Computed values

According to optB88-vdW, cobalt blue (CoAl2O4) (-3.6% uniaxial strain parallel to [110]) has a net magnetic moment of 0.00 μB per atom.